DFT results

Calculations on a neutral gold-on-lanthanum antisite (Au_La) (next to 7 Pt) in La4Pt3Au (Pmm2) (32 atoms per supercell) with BEEF-vdW yield a DOS near EF (about ±0.4 eV) of 0.748 states/eV per atom.